When Sc4BP2 [I4/mmm, #139] is calculated with r²SCAN, the formation energy is -0.93 eV per atom.
We ran r²SCAN on Pt2Cu3Au3 [Pm, #6] (Pm order with 43% unlike pairs) and found that its formation energy is -0.03 eV per atom.
When Sn2WSe4Te2 [P3m1, #156] is calculated with LDA (remark: doubtful: it includes the strain energy of another functional's geometry), the formation energy is -0.06 eV per atom.
When Mg3MoO6 [C2/m, #12] is calculated with TM (remark: doubtful: it includes the strain energy of another functional's geometry), the formation energy is -2.42 eV per atom.
When ZnHfO3 [R3c, #161] is calculated with GGA-PBEsol, the formation energy is -2.73 eV per atom.
When MgErIr4 [F-43m, #216] is calculated with GGA-PBEsol, the formation energy is -0.46 eV per atom.
When W2RuCo2Si4 [P3m1, #156] is calculated with LDA, the formation energy is -0.32 eV per atom.
We ran r2SCAN+SOC on Sr2PtAuGa12 [I4/mmm, #139] and found that its formation energy is -0.48 eV per atom.
We ran MACE-MPA-0 (machine-learned potential) on Cs3RbK2BiAs [P3m1, #156] and found that its formation energy is -0.31 eV per atom.
When Y2Zr2Se7 [C2/m, #12] is calculated with optPBE-vdW (remark: doubtful: it includes the strain energy of another functional's geometry), the formation energy is -1.46 eV per atom.
We ran r2SCAN+D3(BJ) on C8H4N2O2 [P21/c, #14] and found that its formation energy is -0.16 eV per atom.
When Sn3Zn2SeTe4 [R3m, #160] is calculated with PET-OMat-S (machine-learned potential), the formation energy is -0.28 eV per atom.